Y at the Sr position (YSr) (12-fold site) in Ruddlesden–Popper Sr3Ti2O7 (1 out of 6) was studied in PBE, where its lattice constant a equals 3.926 Å, its c-axis lattice parameter equals 20.43 Å, its average distance from the dopant site to its 12 nearest neighbors equals 2.730 Å and its atomic volume change ΔΩ/Ω0 equals -0.647 %.
The (110) surface of ZnPb (Pm-3m) (15.5 Å film) was studied in PBEsol, where its average DOS within approximately ±0.2 eV of the Fermi level equals 0.498 states/eV per atom.
VSe2 (vanadium diselenide) (P-3m1, no. 164) was studied in PBE+D3(BJ), where its volume equals 18.8 A^3/atom.
A two-dimensional crystal of ordered Sc2SeTe0.5S1.5 was studied in PBEsol (remark: doubtful), where its E_vac − E_VBM equals 5.58 eV.
A two-dimensional crystal of NbSnS2Se2 (Cm, no. 8) (N = 2 layers) was studied in PBE+D3(BJ), where its mean nearest-neighbour (NN) spacing equals 2.526 Å, its out-of-plane distance between the outermost atoms equals 8.949 Å and its average interlayer spacing equals 5.781 Å.
A neutral Mo vacancy (VMo) in ordered W0.5Mo0.5SeTe (P3m1, no. 156) (periodic cell with 24 atoms) was studied in PBE, where its M_tot per cell equals 0.000 Bohr magnetons and its largest single-site spin moment (m_max) equals 0.000 Bohr magnetons.
Within PBE, NaAgP4Bi2Se12 (P1, no. 1) is found to have an avg. distance from Ag to its 6 NNs of 3.022 Å.
Within PBE, NaTaO3 (sodium tantalate) (R-3, no. 148) is found to have a bulk modulus K of 79 GPa.
trigonal tellurium(0001) surface (P3121, no. 152) (6.0 Å thick film) was studied in PBE+D3(BJ) (remark: doubtful: it includes the strain energy of another functional's geometry), where its specific surface energy equals 0.46 J m-2.
Within PBEsol, quartz-type germanium dioxide(0001) surface (5.7 Å thick film) is found to have a specific surface energy of 1.72 J m-2.
A neutral La vacancy (VLa) in LaB4C2 (P4/mmm, no. 123) (28-atom supercell, referenced to the pure elements) was studied in r2SCAN (remark: doubtful: it includes the strain energy of another functional's geometry), where its defect formation enthalpy ΔHf equals 1.13 eV.
wurtzite magnesium telluride(10-10) surface (16.0 Å thick film) was studied in PBE, where its E_vac − E_VBM equals 5.82 eV.